DFT results

According to HSE06+D3, an atomically thin sheet of Pd2S3 in Pmmn, no. 59 (2 layers) has a mean distance to the closest neighbouring atom of 2.228 Å, a vertical height h between the lowest and highest atoms of 9.981 Å and an average interlayer spacing of 6.435 Å.
According to PBEsol, CoNi3(100) in Imm2, no. 44 (6.1 Å film) has a mean distance to the closest neighbouring atom of 2.360 Å, a slab thickness d between the centres of the outermost atoms of 4.712 Å and a shortest interatomic contact of 2.323 Å.
At the PBEsol level, CaAuSb(11-20) in P63mc, no. 186 (7.0 Å film) shows a mean distance to the closest neighbouring atom of 2.854 Å, a slab thickness d between the centres of the outermost atoms of 5.163 Å and a shortest interatomic contact of 2.748 Å.
At the PBEsol level, a (010)-cut slab of Hf2Co2Zn (about 10 Å thick (on the ordered crystal's own axes), with Ni for the outermost Co) shows a mean distance to the closest neighbouring atom of 2.406 Å, a vertical height h between the lowest and highest atoms of 9.727 Å and a nearest-neighbor distance between a substituted site and the rest of the film of 2.212 Å.